DFT results

Within r2SCAN ΔSCF, a technetium atom occupying an aluminum lattice site (Tc_Al) in sapphire (Al₂O₃) (charge -2, atom: Al with 6 O at 1.91 to 1.96 Å, 2.5 Å from the defect) (remark: such values missed their lab check, which had only other elements) is found to have an Al 2p XPS chemical shift relative to the defect-free host of -1.16 eV, an Al 2p initial-state CLS vs. defect-free bulk of -0.97 eV and a core-hole screening component of the aluminum 2p XPS chemical shift vs. the defect-free crystal of -0.19 eV.

Within HSE06 ΔSCF, an Al atom (bonded to 3 O at 1.73 to 1.79 Å; 1.9 Å from the defect's centre; 4.6 Å into the amorphous Al2O3 from the interface at the Ga face (0001) of Al0.25Ga0.75N) at an O vacancy (charge +1; spin moment 1 μB; 4.8 Å into the amorphous Al2O3 from the interface at the Ga face (0001) of Al0.25Ga0.75N) in a stack of Al₂O₃ on (0001) Al₀.₂₅Ga₀.₇₅N (remark: atoms' shifts narrowly missed their lab check; one small model of the interface; the glass has partly ordered; the mean of any spin-split line; atoms move off their sites; the frozen core made Al's shifts 12% off in test molecules; includes this model's interface dipole) is found to have an Al 2p binding energy minus its average over interior sites of the Al₀.₂₅Ga₀.₇₅N without the defect of 1.38 eV.

A vacancy–aluminum defect pair (Vac_Ga–Al_Ga) in InGaZnO₄ (space group P2/m) (Ga and Zn ordered in rows, charge -3, atom: Al with 5 O at 1.73 to 2.14 Å, part of the defect) was studied in PBEsol ΔSCF on r2SCAN geometries (remark: such values missed their lab check, which had only other elements), where its Al 2p XPS chemical shift vs. Al on the Ga site (q = 0) equals -1.30 eV.

An Al atom (bonded to 4 O at 1.75 to 1.81 Å; 5.4 Å into the amorphous Al2O3 from the electrode's outer plane) in a stack of amorphous Al2O3 between Pt(111) electrodes was studied in LAK ΔSCF on r2SCAN geometries (remark: atoms' shifts narrowly missed their lab check; one small model of the interface; the shift's zero is unsure by a few tenths of an eV; the frozen core made Al's shifts 12% off in test molecules), where its Al 2p CLS vs. mean BE in a-Al₂O₃ at 3–5.5 Å from the metal equals 0.46 eV.

Within PBEsol ΔSCF on r2SCAN geometries, a calcium atom occupying an aluminum lattice site (Ca_Al) in 2H-AlN (charge -1, atom: Al with 4 N at 1.82 to 1.91 Å, 3.2 Å from the defect) (remark: such values missed their lab check, which had only other elements) is found to have an Al 2p XPS chemical shift relative to the defect-free host of -0.66 eV.

Within PBEsol ΔSCF on HSE06 geometries, an Al atom (bonded to 4 O at 1.73 to 1.96 Å; 2.2 Å from the defect's centre; 1.7 Å into the amorphous Al2O3 from the interface) at an O vacancy (charge +2; 3.3 Å into the amorphous Al2O3 from the interface) in a stack of Al2O3 on cation-terminated In0.5Ga0.5As(001) (remark: atoms' shifts narrowly missed their lab check; one small model of the interface; the alloy is an ordered stand-in; the frozen core made Al's shifts 12% off in test molecules) is found to have a ΔEB(Al 2p) relative to the same atom in the defect-free system of 0.81 eV, an initial-state contribution to the Al 2p core-level shift relative to the same atom without the defect of 0.94 eV and a final-state (screening) contribution to the Al 2p binding energy shift relative to the same atom in the defect-free structure of -0.13 eV.

An Al atom (bonded to 4 O at 1.68 to 1.89 Å; 1.9 Å from the defect's centre; 0.9 Å into the amorphous Al2O3 from the interface) at an O vacancy (charge +2; 1.2 Å into the amorphous Al2O3 from the interface) in a stack of amorphous Al2O3 on amorphous SiO2 was studied in r2SCAN ΔSCF on HSE06 geometries (remark: atoms' shifts narrowly missed their lab check; one small model of the interface; includes a wider rearrangement of the stack; the frozen core made Al's shifts 12% off in test molecules), where its ΔEB(Al 2p) referenced to the average line position inside the a-Al₂O₃ layer without the defect equals 2.20 eV.

An Al atom (bonded to 4 O at 1.77 to 1.82 Å; 2.1 Å from the defect's centre; 2.5 Å into the amorphous Al2O3 from the electrode's outer plane) at an O vacancy (3.9 Å into the amorphous Al2O3 from the electrode's outer plane) in a stack of Mo(110)/amorphous Al₂O₃/Mo(110) with an excess of 6.2 O atoms nm⁻² was studied in r2SCAN ΔSCF (remark: atoms' shifts narrowly missed their lab check; one small model of the interface; the stack has a lower, rebuilt form; includes a wider rearrangement of the stack; the frozen core made Al's shifts 12% off in test molecules), where its ΔEB(Al 2p) relative to the same atom in the defect-free system equals 0.29 eV.

An Al atom (bonded to 5 O at 1.80 to 1.91 Å; 3.9 Å into the amorphous Al2O3 from the interface) in a stack of o-Hf₀.₅Zr₀.₅O₂(100) on a-Al₂O₃ was studied in PBEsol ΔSCF on HSE06 geometries (remark: atoms' shifts narrowly missed their lab check; one small model of the interface; the alloy is an ordered stand-in; the frozen core made Al's shifts 12% off in test molecules), where its Al 2p core-electron binding energy shift (ΔCEBE), with the a-Al₂O₃ interior average set to zero equals -0.27 eV, its initial-state component of the aluminum 2p chemical shift from the mean peak position inside the amorphous Al₂O₃ equals -0.27 eV and its Al 2p binding-energy shift due to final-state effects (reference: average line inside the amorphous Al₂O₃ film) equals 0.00 eV.

Within r2SCAN ΔSCF on HSE06 geometries, an Al atom (bonded to 4 O at 1.74 to 1.81 Å; 1.4 Å into the amorphous Al2O3 from the interface) in a stack of amorphous Al2O3 on amorphous InGa3Zn2O8 (remark: atoms' shifts narrowly missed their lab check; one small model of the interface; the frozen core made Al's shifts 12% off in test molecules) is found to have an Al 2p core-electron binding energy shift (ΔCEBE), with the a-Al₂O₃ interior average set to zero of -0.14 eV.

Al on Hf's site next to interstitial H in monoclinic HfO2 (space group P21/c) (charge 0, atom: Al with 6 O at 1.87 to 2.18 Å, part of the defect) was studied in PBEsol ΔSCF on r2SCAN geometries (remark: such values missed their lab check, which had only other elements), where its Al 2p XPS chemical shift vs. Al on the Hf site (q = -1) equals 0.21 eV.

An Al atom (bonded to 4 O at 1.79 to 1.99 Å and 1 N at 1.99 Å; 1.0 Å into the amorphous Al2SiO5 from the interface at the N face (000-1) of GaN) in a stack of Al₂SiO₅ on (0001) GaN was studied in r2SCAN ΔSCF on HSE06 geometries (remark: atoms' shifts narrowly missed their lab check; one small model of the interface; the frozen core made Al's shifts 12% off in test molecules), where its Al 2p core-electron binding energy shift (ΔCEBE), with the a-Al₂SiO₅ interior average set to zero equals -0.85 eV.

Within r2SCAN ΔSCF on HSE06 geometries, an Al atom (bonded to 5 O at 1.85 to 1.92 Å; 0.8 Å into the amorphous Al2O3 from the interface) in a stack of a-Al₂O₃ on ZnO(112̄0) (remark: atoms' shifts narrowly missed their lab check; one small model of the interface; the frozen core made Al's shifts 12% off in test molecules) is found to have an Al 2p core-electron binding energy shift (ΔCEBE), with the a-Al₂O₃ interior average set to zero of 0.13 eV.

Within HSE06 ΔSCF, an Al atom (bonded to 4 O at 1.71 to 1.83 Å; 2.0 Å into the amorphous Al2O3 from the interface) in a stack of a-Al₂O₃ on a-InGaZn₄O₇ (remark: atoms' shifts narrowly missed their lab check; one small model of the interface; the frozen core made Al's shifts 12% off in test molecules) is found to have an Al 2p core-electron binding energy shift (ΔCEBE), with the a-Al₂O₃ interior average set to zero of -0.31 eV.

Within PBEsol ΔSCF on r2SCAN geometries, an Al atom (bonded to 4 O at 1.74 to 1.90 Å and 1 Ru at 3.08 Å; 2.4 Å into the amorphous Al2O3 from the electrode's outer plane) in a stack of Ru(0001)/a-Al₂O₃/Ru(0001) (remark: atoms' shifts narrowly missed their lab check; one small model of the interface; the stack has a lower, rebuilt form; the shift's zero is unsure by a few tenths of an eV; the frozen core made Al's shifts 12% off in test molecules) is found to have an Al 2p CLS vs. mean BE in a-Al₂O₃ at 3–5.5 Å from the metal of -0.69 eV, an initial-state Al 2p binding-energy shift, referenced to the average in the a-Al₂O₃ at 3–5.5 Å from the metal of -0.07 eV and a total minus initial-state Al 2p core-level shift (both relative to the mean line in amorphous Al₂O₃ at 3 to 5.5 Å from the metal) of -0.62 eV.

An Al atom (bonded to 6 O at 1.82 to 2.19 Å; 3.3 Å into the amorphous Al2O3 from the electrode's outer plane) in a stack of W(110)/a-Al₂O₃/W(110) was studied in r2SCAN ΔSCF (remark: atoms' shifts narrowly missed their lab check; one small model of the interface; the stack has a lower, rebuilt form; the shift's zero is unsure by a few tenths of an eV; the frozen core made Al's shifts 12% off in test molecules), where its Al 2p CLS vs. mean BE in a-Al₂O₃ at 3–5.5 Å from the metal equals -0.07 eV.